Computed values

[DFT-r2SCAN] trigonal La2Y [No. 164]: absorption of a small sphere in water (400 to 700 nm) = 16 μm²/μm³, absorption of a small sphere in water (700 to 1350 nm) = 4.4 μm²/μm³